1. hydrogen atom bound to the bare ruthenium(0001) surface, 0.99 adsorbates per nm²: vdW-DF2 shortest H(adsorbate)-Ru(surface) bond length 1.93 angstrom